When In<sub>2</sub>O<sub>3</sub>:Ce (Ia-3, [Ce] = 9.5×10²⁰ cm⁻³, 3.12% of In sites) (r2SCAN cell dimensions of the dopant-free crystal, periodic neutral dopants on 6-coordinate sites with O ligands, local point group 2, spin-orbit effects excluded) is calculated with LAK on r2SCAN geometries (remark: not checked against measurements; another form is close in energy, and other methods may prefer it; one dopant per cell can't show mixed charge states; dopant states pin the Fermi level, so the carrier count is an estimate), the number of free electrons per dopant is 0.35.
We ran LAK on r2SCAN geometries on MgZnO<sub>2</sub> (Pmc2₁) with 3.12% Cl substitution for O (1.3×10²¹ cm⁻³) (ordered alloy, periodic array of neutral dopants, site beside 2 Mg and 2 Zn, at the undoped r2SCAN lattice, site symmetry m, no spin-orbit coupling) (remark: not checked against measurements; another form is close in energy, and other methods may prefer it) and found that its number of free electrons per dopant is 1.